According to ωB97M-V//ωB97X-D3(BJ), gaseous WF4(NH2)⁺ (cation of: amidotetrafluorotungsten) has a ground-state spin multiplicity of 1.
According to ωB97M-V//ωB97X-D3(BJ), gaseous NbO(OMe)⁺ (cation of: methoxooxoniobium) has a ground-state spin multiplicity of 2.
According to ωB97M-V//ωB97X-D3(BJ), gaseous Rh(O)H2⁺ (rearranged, cation of: dihydridooxorhodium) has a ground-state spin multiplicity of 3.
At the ωB97M-V//ωB97X-D3(BJ) level, gaseous TaHF2⁺ (cation of: difluorohydridotantalum) shows a ground-state spin multiplicity of 2.
According to ωB97M-V//PBE0-D3(BJ), gaseous SeCl has a ground-state spin multiplicity of 2.
According to ωB97M-V//ωB97X-D3(BJ), gaseous InMe(PH3) (name: methyl(phosphine)indium) has a ground-state spin multiplicity of 1.
According to ωB97M-V//ωB97X-D3(BJ), gaseous Sb(SiH3) (name: (silyl)antimony) has a ground-state spin multiplicity of 3.
According to ωB97M-V//ωB97X-D3(BJ), gaseous ZrCp(NH2)⁻ (anion of: amido(cyclopentadienyl)zirconium) (remark: a ground state's spin is unsure) has a ground-state spin multiplicity of 2.